DFT results

## Sc2IrCoGa4 (Amm2), (010) surface, 8.1 Å film
HISS results
D(E) averaged from about 0.2 eV below to about 0.2 eV above E$_F$: 0.426 states/eV per atom

## CScTeY (No. 186)
r²SCAN results
D(E) averaged from about 0.2 eV below to about 0.2 eV above E$_F$: 0.156 states/eV per atom

## CoLa$_2$MnO$_6$ (No. 148)
r2SCAN+rVV10 results
D(E) averaged from about 0.2 eV below to about 0.2 eV above E$_F$: 0.441 states/eV per atom
spin polarization near E$_F$: -100 %
maximum site-projected spin moment: 2.751 μB

## CoGe$_2$Y(100) slab (No. 63), d$_{slab}$ = 6.1 Å
GGA-PBEsol results
D(E) averaged from about 0.2 eV below to about 0.2 eV above E$_F$: 0.802 states/eV per atom